Q: What does r²SCAN+rVV10 with HSE06 band edges give for a Sb-on-Mo substitution in MoO₃-II (space group P2₁/m) (assuming phase equilibrium with the bulk decomposition products)?
A: The ΔEf(q = +3) with the Fermi energy at the VBM is 0.16 eV, the ΔEf(q = +2) with the Fermi energy at the VBM is 0.21 eV, the ΔEf(q = +1) with the Fermi energy at the VBM is 1.29 eV, the ΔEf(q = 0) with the Fermi energy at the VBM is 2.38 eV and the ΔEf(q = -1) with the Fermi energy at the VBM is 4.44 eV.

Task: estimate the r²SCAN result for the (101) surface of MgNbRu2 (space group P4/mmm) (ending in Mg over Ru and, on the other side, ending in Ru over Nb).
Answer: average surface energy of the two slab faces 2.45 J m⁻² and half the trace of the mean surface stress tensor (tensile positive) 1.9 N/m

Q: What does HSE06 give for a random substitutional alloy of InRhO₃ (space group R3̄c)?
A: The computed band gap is 2.7 eV.

Q: What does r²SCAN+rVV10 give for Tl2TeF (space group C2/m)?
A: The volume per atom is 29 Å³/atom.

Task: estimate the r²SCAN result for the (010) surface of RuN2 (space group Pnnm) (ending in N over Ru).
Answer: tensile surface stress τ averaged over in-plane directions -4.1 N/m

Task: estimate the r²SCAN result for BaY₂O₄ (0 0 1) (space group Pnma) (O-terminated, with O and Ba beneath).
Answer: out-of-plane displacement of outer oxygen atoms (positive away from the slab centre) -0.25 Å

Task: estimate the r²SCAN result for La₂MgPtO₆ (0 0 1) (space group P2₁/c) (terminated by half a plane of La₂O₂, with 2 O beneath, from the bulk band edges).
Answer: EA 1.1 eV

Task: estimate the r²SCAN+rVV10 result for CaIn₂As₂ (101̄1) (space group R3̄m) (In-terminated, with As beneath).
Answer: workfunction 4.2 eV

Q: What does r²SCAN with HSE06 band edges give for a Li-on-Mg substitution in Mg₃BiN (space group Pm3̄m) (Δμ at the growth limit of lowest defect ΔHf)?
A: The midgap formation energy is 0.55 eV.

Task: estimate the r²SCAN result for Ta₅Al₃C (101̄0) (space group P6₃/mcm) (Al-terminated, with Ta beneath).
Answer: out-of-plane displacement of outer aluminum atoms (positive away from the slab centre) 0.08 Å

Task: estimate the r²SCAN result for Li₃NbO₄ (1 0 1̄) (space group P2/c) (Li₃NbO₄-terminated, with Li₃NbO₄ beneath, from the bulk band edges).
Answer: VBM depth below vacuum 6.9 eV

Q: What does r²SCAN+rVV10 with HSE06 band edges give for interstitial S in Sr4SeS3 (space group C2/m)?
A: The number of unpaired electrons per defect of charge +1 is 1, the number of unpaired electrons per defect of charge 0 is 0.00 and the number of unpaired electrons per defect of charge -2 is 0.00.

Q: What does r²SCAN+U+rVV10 give for MnIrCl6 (space group C2)?
A: The E_exfol is 15.0 meV/Å^2, the E_exfol/atom is 61 meV/atom, the monolayer density of states at the Fermi level is 0.98 per eV per atom and the monolayer work function is 6.88 eV.

Q: What does r²SCAN+U give for the Ga_Ni–Ni_Ga double antisite in Ni₂GaO₄ (space group Fd3̄m) (charge: 0)?
A: The ΔE for site exchange of a nearby atom pair is 0.26 eV.

Task: estimate the r²SCAN result for ScF₃ (101̄0) (space group P6/mmm) (terminated by half a plane of ScF, with 2 F beneath).
Answer: out-of-plane displacement of outer scandium atoms (positive away from the slab centre) -0.92 Å and out-of-plane displacement of outer fluorine atoms (positive away from the slab centre) 0.89 Å

Q: What does CCSD(T) embedded in RPA+ give for migration of the Cu interstitial in SnO (tetragonal, q = +1) (remark: this method missed its lab check)?
A: The (0 0 1) in-plane migration barrier is 0.65 eV.

Task: estimate the r²SCAN with HSE06 band edges result for the Mg self-interstitial in MgSO₄ (space group Pnma) (remark: further charges may be stable).
Answer: transition level ε(2+/0) measured from the VBM 4.45 eV and transition level ε(2+/0) measured down from the CBM 3.39 eV

Task: estimate the HSE06 result for a Si-on-Al substitution paired with a Si-on-Al substitution in sapphire (Al₂O₃).
Answer: transition level ε(2+/2-) measured from the VBM 6.42 eV and transition level ε(2+/2-) measured down from the CBM 1.69 eV

Task: estimate the r²SCAN result for LaV₃O₉ (0 0 1) (space group P2₁/m) (terminated by 2 O, with VO beneath, from the bulk band edges).
Answer: VBM depth below vacuum 7.9 eV

Task: estimate the r²SCAN+rVV10 result for the (110) surface of PtPb3Bi (space group P42/mnm) (ending in Bi over 4 Pb).
Answer: out-of-plane displacement of outer bismuth atoms (positive away from the slab centre) -0.06 Å

Task: estimate the HSE06 result for Cd(XeF₂)(BF₄)₂ (space group P2₁/c).
Answer: computed monolayer band gap 5.39 eV

Q: What does r²SCAN give for Zr₅Sn₃S (0001) (space group P6₃/mcm) (terminated by half a plane of Zr₂S, with Zr₃Sn₃ beneath)?
A: The tensile surface stress τ averaged over in-plane directions is 1.0 N/m.

Q: What does r²SCAN give for the Ir_Si–Si_Ir double antisite in high-temperature LaIr₂Si₂ (charge: 0)?
A: The ΔE for site exchange of a nearby atom pair is 1.88 eV.

Task: estimate the r²SCAN result for the (111) surface of TbAl2 (space group Fd-3m) (ending in 3 Al over Tb).
Answer: workfunction 4.5 eV

Task: estimate the r²SCAN result for AgSc(SO₄)₂ (1 0 1̄) (space group C2/m) (terminated by 2 O, with 2 O and S beneath, from the bulk band edges).
Answer: EA 3.2 eV

Task: estimate the r²SCAN with HSE06 band edges result for a Pb-on-Zr antisite in Pb₃ZrTi₂O₉ (space group Cm).
Answer: PL band width W(300 K) for electron capture by the -1 state 0.62 eV

Q: What does r²SCAN give for CaAsO₃ (1 0 0) (space group P1̄) (terminated by 2 O, with O beneath)?
A: The surface energy σ is 0.4 J m⁻².

Q: What does r²SCAN give for Al₄SiO₈ (0 1 0) (space group C2/m) (Al₄SiO₈-terminated, with Al₄SiO₈ beneath, from the bulk band edges)?
A: The EA is 1.1 eV.

Q: What does r²SCAN give for the (001) surface of Y2RuPt (space group P4/mmm) (ending in half a plane of Pt over Y)?
A: The surface energy σ is 1.4 J m⁻².

Task: estimate the r²SCAN with HSE06 band edges result for a Nb-on-Mo substitution in ZnMo₂O₇ (space group P2₁) (Wyck. 2a, frac. coords. 0.39 0.62 0.34) (remark: further charges may be stable).
Answer: zero-phonon line for electron capture in charge state 0 3.09 eV, reorganisation energy λ for electron capture by a centre of charge 0 1.39 eV, mean phonon energy Eph for capture of an electron by the 0 charge state 52 meV, lower bound to the Huang-Rhys S factor for electron capture at a centre in charge state 0 26.8, classical barrier for nonradiative electron capture in the 0 charge state 0.52 eV and emission peak energy for radiative electron capture in charge state 0 1.70 eV

Q: What does r²SCAN give for a neutral O vacancy in GaNbO4 (space group C2/m) (site 4i at 0.14 0 0.02, O-rich)?
A: The ΔEf is 5.4 eV.

Task: estimate the r²SCAN result for LiMg₄Ru₂H₁₃ (101̄0) (space group P6₃/mmc) (terminated by half a plane of Mg₄H₆, with 4 H beneath).
Answer: occupied surface-state level above the bulk VBM 0.14 eV, offset of the empty surface band minimum below the bulk CBM 0.17 eV and tensile surface stress τ averaged over in-plane directions 0.6 N/m